Calculated properties

Within GGA-PBEsol, SiZrTi2O8 in P422 is found to have a median energy of the optical transitions of 6.079 eV.